Q: What does r²SCAN+SOC give for Mo_Ir in A15 Ti₃Ir (1 in 8)?
A: The density of states within about 0.4 eV of the Fermi level is 1.267 states/eV per atom.

Task: estimate the vdW-DF-C09 result for the (110) face of V₄MoPt₅ intermetallic (#123) (7.6 Å film).
Answer: work function 4.54 eV

Task: estimate the PBEsol+D3(BJ) result for a (001)-oriented film of BaSnBi₂ intermetallic (about 9 Å thick (on the ordered crystal's own axes)).
Answer: work function 3.88 eV

Task: estimate the PBEsol result for neutral V_Cu (next to 2 Cu and 10 Ni) in Ni₈Cu₃ intermetallic (#12) (33-atom cell, Ni-rich).
Answer: formation energy 1.79 eV

Task: estimate the BEEF-vdW result for Pd_Ni (site 1 of 2) in Ni₃Al₂ intermetallic (#43) (1 in 18) (remark: doubtful: it includes the strain energy of another functional's geometry).
Answer: substitution energy -0.16 eV

Q: What does r²SCAN0 give for neutral Heᵢ in FeTeSe (#10) (24-atom cell)?
A: The calculated widest gap near the Fermi level is 1.115 eV and the calculated gap between filled and empty levels is 1.115 eV.

Q: What does r²SCAN give for Zr_Mn in hexagonal Mn₃Ga (1 in 18) (remark: not the ground state)?
A: The lattice constant c is 4.332 Å, the mean distance from the doped site to its 12 nearest neighbours is 2.771 Å and the change in volume per atom is -4.080 %.

Q: What does PBEsol give for neutral V_Pd (site 1 of 5) in MgMnPd₁₄ intermetallic (#123) (32-atom cell, from the pure elements)?
A: The formation energy is 1.55 eV.

Task: estimate the r²SCAN result for neutral V_O (next to 2 Nb) in Ba₃Nb₂TiO₉ (barium niobium titanium oxide) (#164) (30-atom cell).
Answer: density of states within about 0.4 eV of the Fermi level 0.334 states/eV per atom

Task: estimate the HSE06 result for Be₄CoAl intermetallic (#216).
Answer: calculated widest gap near the Fermi level 0.651 eV and calculated gap between filled and empty levels 0.651 eV

Q: What does HISS give for an isolated sheet of As₂S₂Se (#14) (1 layer)?
A: The calculated smallest direct gap is 3.376 eV and the hole mass (harmonic mean over directions) is 1.255 m_e.

Q: What does PBEsol give for Cu substituting for Pd in HfPtPd2 (P4/mmm) (12.5% Cu)?
A: The density of states within about 0.4 eV of the Fermi level is 0.645 states/eV per atom.

Task: estimate the MACE-MPA-0 (machine-learned potential) result for the (001) face of MnGeO₃ (#15) (7.7 Å film) (remark: not the ground state).
Answer: surface energy 1.04 J/m2

Task: estimate the r²SCAN result for Y₆RuSb₂ (yttrium ruthenium antimonide) (#189).
Answer: lattice constant a 8.222 Å, lattice constant c 4.204 Å, density 5.924 g/cm³, mean distance to the nearest neighbour 3.080 Å and shortest distance between two atoms 2.864 Å

Task: estimate the rVV10 result for neutral W_Se (site 4 of 7) in W₃MoSSe₇ (#6) (24-atom cell) (remark: doubtful: the moment doesn't fit the electron count, so bands are partly filled on this k-mesh).
Answer: net spin moment of the cell 0.626 μB and largest spin moment on one atom 0.219 μB

Task: estimate the HISS result for La2Rh3Co2B4 (Fmmm).
Answer: density of states within about 0.4 eV of the Fermi level 0.221 states/eV per atom

Task: estimate the HSE06 result for S_O (site 2 of 3) in Sr₂Hf₃O₈ (strontium hafnium oxide) (#12) (1 in 16).
Answer: lattice constant a 12.17 Å, lattice constant b 6.610 Å, lattice constant c 5.473 Å, mean distance from the doped site to its 2 nearest neighbours 2.516 Å and change in volume per atom 2.868 %

Task: estimate the r²SCAN result for ScInZnN (scandium indium zinc nitride) (#63) (remark: doubtful: the cell and its end members may not have kept one structure).
Answer: energy of mixing from Sc2ZnN and In2ZnN in the Cmcm structure -203.5 meV/atom

Q: What does rMS-RPBEl give for Li2CdSiTe2Se2 (C2)?
A: The electron effective mass is 0.20 m_e.

Q: What does SevenNet-l3i5 (machine-learned potential) give for a neutral Se vacancy in ScSe (P63/mmc) (36-atom cell, Sc-rich)?
A: The formation energy is 1.19 eV.

Task: estimate the SCAN+rVV10 result for neutral P_As in Sr₂Au₂PAs (#187) (24-atom cell, from the pure elements).
Answer: formation energy 0.01 eV

Task: estimate the r²SCAN result for the (010) face of La₂NiSb (lanthanum nickel antimonide) (#62) (9.0 Å film).
Answer: mean distance to the nearest neighbour 2.662 Å, distance between the film's outermost nuclei 6.815 Å and shortest distance between two atoms 2.423 Å

Task: estimate the MACE-MPA-0 (machine-learned potential) result for N_O (4-fold site) in perovskite NaUO₃ (1 in 24).
Answer: substitution energy 3.57 eV

Task: estimate the optB86b-vdW result for the (010) face of SrRhBi intermetallic (#11) (11.3 Å film).
Answer: work function 3.60 eV

Task: estimate the mBEEF result for the (100) face of Sc₂Cu₂Zn intermetallic (#127) (3.5 Å film) (remark: doubtful: it includes the strain energy of another functional's geometry).
Answer: surface energy 1.42 J/m2

Q: What does PET-OMat-S (machine-learned potential) give for the (001) face of Ti₃Cr₂N₅ (titanium chromium nitride) (#71) (21.9 Å film)?
A: The surface energy is 2.28 J/m2.

Q: What does HSE06 give for the (100) surface of BaAuIn3 (I4mm) (9.5 Å film)?
A: The work function is 3.41 eV.

Task: estimate the HSE06 result for Ba₂ZrS₂Te₂ (#139).
Answer: calculated widest gap near the Fermi level 0.619 eV and calculated gap between filled and empty levels 0.619 eV

Q: What does PBEsol give for Rb2NaHgF6 (I4/m)?
A: The formation energy is -2.14 eV/atom.

Task: estimate the r²SCAN result for Rb₂Pt₄SeS₅ (#8).
Answer: energy of mixing from RbPt2Se3 and RbPt2S3 in the R-3m structure 2.362 meV/atom

Q: What does r²SCAN give for K₂MgZrSeS₃ (#6)?
A: The shear modulus (Hill average) is 29.47 GPa, the Young's modulus (Hill average) is 73.50 GPa, the energy of mixing from K2MgZrS4 and K2MgZrSe4 in the P2/m structure is 1.682 meV/atom, the Poisson's ratio (Hill average) is 0.247, the longitudinal speed of sound in a polycrystal is 5.229 km/s and the transverse speed of sound in a polycrystal is 3.031 km/s.

Task: estimate the PBEsol result for rock-salt CrN (#225) (remark: not the ground state).
Answer: lattice constant a 4.053 Å, density 6.583 g/cm³, mean distance to the nearest neighbour 2.027 Å and shortest distance between two atoms 2.027 Å
In the lab, it shows a = 4.14 Å (fcc metal lattice, 298 K) and a density of 6.14 g/cm³ (cubic, theoretical density).